Calculated properties

[r²SCAN] Hf-Ru-Al compound Hf2RuAl3 in P6_3/mmc, (21-30) surface plane: work function = 4.0 eV
[r²SCAN] barium manganese oxide BaMn3O6 in C2/m, (010) surface plane: work function = 4.2 eV